Computed values

compound, space group, method, remark, B/G ratio, longitudinal acoustic velocity [km/s], transverse speed of sound [km/s], average acoustic velocity [km/s], Θ_D [K], κ_min [W/m-K]
C13H32Br2N2O2, P1, r2SCAN+rVV10, -, 2.28, 3.46, 1.82, 2.03, 295, 0.94
ordered Sr0.5Ca0.5Ag2In, R-3m, r2SCAN, "metallic, and in good metals electrons carry most of the heat", 1.82, 3.05, 1.72, 1.91, 197, 0.43